DFT results

## K2TlNbO4 (Fmm2, No. 42)
r2SCAN results
EFG V_zz (K): 2.39 ×10²¹ V/m²
K quadrupolar asymmetry parameter η_Q: 0.46
absolute value of the nuclear quadrupole coupling constant of potassium: 3.49 MHz
highest K NQR frequency: 1.81 MHz
EFG V_zz (Tl): -10.3 ×10²¹ V/m²
Tl quadrupolar asymmetry parameter η_Q: 0.48